Calculated properties

Crystal  Case  Theory  Remark  Result
B2* → 2 B* on Ir(111)  -  r2SCAN+rVV10//rev-vdW-DF2  the same calculation in rev-vdW-DF2 missed its lab check  activation energy from the adsorbed reactant 0.74 eV
the reaction chain-C6* → CCCC* + C2* on Si-terminated TaSi2(10-12)  chain-C6: a chain of bare carbon atoms  r2SCAN+rVV10//rev-vdW-DF2  the same calculation in rev-vdW-DF2 missed its lab check  activation energy from the adsorbed reactant 1.39 eV
reaction Ru(EtCp)(dmpd)* → Ru(EtCp)* + dmpd* on Ru(10-15) precovered with 11.8 H per nm²  1.69 nm² cell, dmpd: 2,4-dimethylpentadienyl  rev-vdW-DF2  this method missed its lab check on clean surfaces' barriers  activation energy from the adsorbed reactant 0.43 eV; E_a,app (from the gas-phase reactant) -2.37 eV; transition-state destabilization relative to the clean surface, both energies referenced to the gas (positive = less stable) 1.18 eV
surface reaction Rh(acac)(CO)2(ads) → Rh(CO)2(ads) + acac(ads) on Rh(111)  acac: acetylacetonate  rev-vdW-DF2  this method missed its lab check; the barrier may be too low, as DFT didn't follow the whole path; DFT didn't follow the whole path  activation energy from the adsorbed reactant 0.96 eV; E_a,app (from the gas-phase reactant) -2.31 eV
splitting of surface-bound C6H6 into surface-bound cyclo[CCHCHCHCHCH] and one H adatom on the (110) face of molybdenum  -  r2SCAN+rVV10//rev-vdW-DF2  the same calculation in rev-vdW-DF2 missed its lab check  activation energy from the adsorbed reactant 0.93 eV; E_a,app (from the gas-phase reactant) -1.87 eV
dissociation of Ta((CH3)3CN)(NH)* into Ta(NH)* and (CH3)3CN* on N-terminated ε-TaN(10-11)  -  r2SCAN+rVV10//rev-vdW-DF2  the same calculation in rev-vdW-DF2 missed its lab check; the saddle has no imaginary mode on a rigid slab  activation energy from the adsorbed reactant 1.33 eV
surface reaction Al(N(CH3)2)(ads) → Al(ads) + N(CH3)2(ads) on Al3Ti(110) with Al termination  -  r2SCAN+rVV10//rev-vdW-DF2  the same calculation in rev-vdW-DF2 missed its lab check  activation energy from the adsorbed reactant 0.79 eV
*NCCHO → *CHCN + *O over Cu(111)  -  rev-vdW-DF2  this method missed its lab check  activation energy from the adsorbed reactant 1.22 eV; E_a,app (from the gas-phase reactant) 0.49 eV
BO* → B* + O* on Si-terminated NbSi2(10-12)  -  rev-vdW-DF2  this method missed its lab check  activation energy from the adsorbed reactant 0.67 eV
the reaction CNH* → CN* + H* on Si-terminated hexagonal MoSi2(10-11)  -  RPBE//rev-vdW-DF2  -  activation energy from the adsorbed reactant 1.21 eV
SiH3SiH2* → SiH3* + SiH2* on Ni/Si-terminated NiSi(111)  -  RPBE//rev-vdW-DF2  the saddle has no imaginary mode on a rigid slab; an earlier saddle may be higher  activation energy from the adsorbed reactant 0.30 eV
the reaction CH3CH(CH3)NCH* → CH3CH(CH3)NC* + H* on Ni(111)  -  RPBE//rev-vdW-DF2  -  activation energy from the adsorbed reactant 0.65 eV
reaction Cu(dmap)2* → Cu(dmap)* + dmap* on Al-terminated θ-CuAl2(001) precovered with 3.8 CH3 per nm²  1.83 nm² cell, dmap: 1-dimethylamino-2-propoxide  rev-vdW-DF2  this method missed its lab check on clean surfaces' barriers; the surface itself rearranges; the layer rearranges into a higher form than its reference, and a lower one may exist; the saddle has no imaginary mode on a rigid slab; the search may have missed a lower arrangement of the layer  activation energy from the adsorbed reactant 0.02 eV
the reaction OH* → H* + O* on Co/Si-terminated CoSi(100)  -  rev-vdW-DF2  this method missed its lab check  activation energy from the adsorbed reactant 1.15 eV
the reaction CH3N(C)CH2* → CH2N(C)CH2* + H* on Ni-terminated δ-Ni2Si(100) (axes b < a < c)  -  rev-vdW-DF2  this method missed its lab check  activation energy from the adsorbed reactant 0.87 eV
surface reaction N(CH3)2_ad → CH3NCH2_ad + H_ad on Si-precovered, Si-terminated C54-TiSi2(111) (8.8 Si_ad nm⁻²)  supercell area of 1.36 nm²  optB88-vdW//rev-vdW-DF2  the same calculation in rev-vdW-DF2 missed its lab check on clean surfaces' barriers  activation energy from the adsorbed reactant 1.42 eV; transition-state energy relative to the separately adsorbed products 0.99 eV; transition-state destabilization relative to the clean surface, both energies referenced to the gas (positive = less stable) 0.23 eV